Calculated properties

ReV (Pm-3m) by r²SCAN, from the optical spectrum -> intraband plasma frequency 5.47 eV
CuPbOSe (I4/mmm) by r²SCAN, from the optical spectrum -> intraband plasma frequency 2.48 eV
Pt$_8$Te (I4/mmm) by r²SCAN, from the optical spectrum -> intraband plasma frequency 4.66 eV
Ti$_2$HfSc$_5$N$_8$ (P2/m) by r²SCAN, from the optical spectrum -> intraband plasma frequency 4.34 eV
Co$_2$FeSi$_6$ (I4/mmm) by r²SCAN, from the optical spectrum -> intraband plasma frequency 4.70 eV
Bi$_2$Sn$_2$MgY$_2$Li (P-4m2) by r²SCAN+rVV10, from the optical spectrum -> intraband plasma frequency 3.70 eV
Zr$_4$Hf$_8$MgLi$_3$N$_{16}$ (Fmm2) by r²SCAN, from the optical spectrum -> intraband plasma frequency 4.25 eV